Simulation summary

ordered Mo1.5W0.5N (Pmm2, #25), uniaxially strained by +1% along [001]
functional: PBEsol
DOS within ~0.2 eV of E_F: 0.380 states/eV per atom
strain energy: 1.784 meV per atom
stress along the uniaxial loading direction (positive for tension): 4.785 GPa

intermetallic WMo2Ru5 (Fmm2, #42)
functional: PBEsol
min. optical phonon freq. at Γ (imag. as negative): 99.64 cm-1
λ_ep: 0.612
average distance an electron travels between collisions at 300 K: 4.273 nm

NiAuTe (F-43m)
functional: HSE06
theoretical VBM–CBM gap: 0.00 eV

ordered AlP0.8As0.2 (I-4m2, #119), uniaxial ε_[100] = -3.6%, ε_⊥ = 0
functional: ωB97X
remark: doubtful: the k-mesh, or the interpolation on it, may be too coarse
theoretical VBM–CBM gap: 7.36 eV

yttrium zirconium nitride (Y2ZrN3) (I4/mmm, #139)
functional: PBEsol
volume: 13.3 Å3/atom

intermetallic PdAl (P2_13, #198)
functional: r2SCAN
remark: without LO-TO splitting
top zone-centre optical mode: 339 cm-1

BAl2N3 (Cmc2_1, #36)
functional: G0W0+BSE
refractive index n at 589 nm with electron-hole interaction: 2.157

BaSrSbCl (R3m, #160)
functional: r2SCAN
volume: 37.6 Å3/atom

intermetallic Nb2TaMo (Pmmm, #47)
functional: LAK
DOS within ~0.2 eV of E_F: 1.079 states/eV per atom
Fermi-surface average of v_F: 5.653 10⁵ m/s

lead germanide (PbGe9) (Cm, #8)
functional: r²SCAN+rVV10
volume: 24.1 Å3/atom

BaSrTeBr2 (P2/m, #10)
functional: r²SCAN+D3(BJ)
ΔH_f: -2.39 eV/atom

Ti2VMoN2 (Imm2)
functional: PBEsol
K_0: 213 GPa

aluminum antimonide (AlSb)
functional: r2SCAN
average lattice thermal conductivity at 300 K: 62.45 W/(m K)
direction-averaged lattice contribution to the thermal conductivity at 300 K with every element isotopically pure: 66.14 W/(m K)
expt.: thermal conductivity 60 W/(m K) (sphalerite, 300 K)

HfRuIrAl (F-43m)
functional: LDA
v_L (polycrystal): 5.412 km/s
transverse acoustic velocity v_T in polycrystalline form: 2.980 km/s
θ_D from the mean sound velocity: 403.3 K

hafnium selenide (Hf3Se2) (I4/mmm, #139)
functional: PET-OMAD-S (machine-learned potential)
remark: doubtful: it includes the strain energy of another functional's geometry
ΔH_f: -0.97 eV/atom

ordered CuIn0.5Ga0.5S2 (I-4, #82)
functional: HISS
volume: 20.0 Å3/atom

intermetallic Ag7Sn (Fm-3m, #225), biaxial ε_∥ = +0.5%, (111) plane
functional: PBEsol
min. optical phonon freq. at Γ (imag. as negative): 65.88 cm-1

A15 V3Sb
functional: HSE12s
remark: without LO-TO splitting
top zone-centre optical mode: 292 cm-1

sodium bismuth indium selenide (Na2BiInSe4) (P2/m, #10)
functional: HSE12s
theoretical minimum direct energy gap: 2.046 eV
orientationally averaged effective hole mass (harmonic average): 0.671 m_e

SnGe7 (I-42m)
functional: r2SCAN
volume: 24.3 Å3/atom

thallium tungsten oxide (Tl2WO4) (I-42m, #121)
functional: HSE06
density ρ: 5.572 g cm⁻³
average nearest-neighbor distance: 2.061 Å
lattice constant a: 6.531 Å
avg. NN distance at the Tl site (4 neighbors): 2.773 Å
expt.: Tl2WO4 (hexagonal): density 7.854 g/cm³

MgCdCuInSe4 (Cm, #8)
functional: HSE12s
remark: doubtful
orientationally averaged effective hole mass (harmonic average): 0.455 m_e

yttrium scandium copper telluride (YScCu2Te4) (P2/m, #10)
functional: PET-OMat-S (machine-learned potential)
min. optical phonon freq. at Γ (imag. as negative): 37.35 cm-1

ordered Cs0.25Rb0.5K0.25I (Cmmm, #65)
functional: HSE06
orientationally averaged effective hole mass (harmonic average): 1.225 m_e
G_H: 5.01 GPa
E_Hill: 12.86 GPa
highest phonon frequency at q = 0 for the cell used in the calculation: 98.61 cm-1
ΔE_mix vs. Cmmm Rb3KI4 and Cmmm Cs3KI4: -0.753 meV per atom
Voigt-Reuss-Hill Poisson ratio ν_VRH: 0.282